Simulation summary

[r2SCAN+rVV10] (101) surface of α-cristobalite SiO₂ with 4.9 Q³ silanols/nm², band of the symmetric Si-O stretch of O bonded to C and Si (mixed with the skeletal bend at Si bonded to C and three O; one mode per cell) at the reacting site after the step O-H* + SiPh(OMe)3 → O-SiPh(OMe)2* + MeOH, computational cell 1.6 nm² in area (remark: not checked against measurements; the product may have lower forms): IR band intensity per simulation cell (electric field along the surface normal) = 29 km/mol
[rev-vdW-DF2] NH₂/OH/NH-terminated amorphous Si₂N₂O (1.7, 3.4 and 3.4 groups/nm², respectively), band of the O-H stretch of weakly hydrogen-bonded OH bonded to Si (one mode per cell), computational cell 1.2 nm² in area (remark: not checked against measurements; one small patch, and a learned potential made the glass): IR band intensity per simulation cell (electric field along the surface normal) = 14 km/mol
[r2SCAN+rVV10] amorphous InGaZnO4 with 6.9 OH per nm², band of the Ti-Cl stretch of Cl bonded to Ti (mixed with the Ti-Cl stretch of Cl bonded to Ga and Ti; Zn-O stretch of OH bonded to two Zn; the lower in wavenumber of 2 such; one mode per cell) at the reacting site after the step O-H* + TiCl4 → O-TiCl3* + HCl, 1.2 nm² cell (remark: not checked against measurements; one small patch, and a learned potential made the glass; the product may have lower forms; less sure, as it couples to atoms that were held): IR band intensity per simulation cell (electric field along the surface normal) = 24 km/mol
[GGA-PBEsol] otherwise hydrogen-terminated Ge(110) surface, band of the bend of GeH bonded to three Ge (4 modes per cell) beside the reacting site before the step H2S(g) → SH* + H* (at two bonded surface atoms (bare Ge and bare Ge)), computational cell 1.4 nm² in area (remark: not checked against measurements): IR band intensity per simulation cell (electric field along the surface normal) = 1.9 km/mol
[GGA-PBEsol] β-Si₃N₄(0001) with 6.0 NH₂/nm² and 6.0 NH/nm², band of the N-H stretch of hydrogen-bonded NH bonded to two Si (the higher in wavenumber of 2 such; one mode per cell) at the reacting site before the step N-H* + N-Hf(NH2)3* → (N)2Hf(NH2)2* + NH3 (earlier: HfCl4 binds at N-H and loses Cl as HCl, then NH3 replaces the grafted group's Cl with NH2, releasing HCl (three times)), computational cell 1.5 nm² in area (remark: not checked against measurements; rough, from few k-points): IR intensity per cell summed over both in-plane directions = 1800 km/mol
[GGA-PBEsol] hydroxylated (-111) face of monoclinic-phase ZrO₂ with bridge-bonded OH at an areal density of 4.5 nm⁻², band of the bend of OH bonded to Hf and Zr (mixed with the bend of OH bonded to Zr; the 3rd highest in wavenumber of 3 such; one mode per cell) at the reacting site after the step O-HfCl3* + H2O → O-HfCl2(OH)* + HCl (earlier: HfCl4 binds at O-H and loses Cl as HCl), computational cell 1.3 nm² in area (remark: not checked against measurements; the product may have lower forms): IR band intensity per simulation cell (electric field along the surface normal) = 0.1 km/mol
[GGA-PBEsol] hydroxyl-terminated monoclinic HfO₂(-111) with 2.3 terminal and 2.3 bridged OH per nm², band of the Hf-O stretch of OH bonded to two Hf (the lower in wavenumber of 2 such; one mode per cell) at the reacting site before the step O-HfCl3* + H2O → O-HfCl2(OH)* + HCl (earlier: HfCl4 binds at O-H and loses Cl as HCl), computational cell 1.3 nm² in area (remark: not checked against measurements; less sure, as it couples to atoms that were held; rough, from few k-points): IR intensity per cell summed over both in-plane directions = 130 km/mol
[GGA-PBEsol] H-covered Si(001)-2×1, band of the Ge-B stretch of BH2 bonded to Ge and Si (mixed with the twist of BH2 bonded to Ge and Si; one mode per cell) at the reacting site after the step BH3(g) + H* → BH2* + H2(g) (at a surface Ge atom next to Si), 2.4 nm² cell (remark: not checked against measurements; the product may have lower forms; rough, from few k-points): IR intensity per cell summed over both in-plane directions = 290 km/mol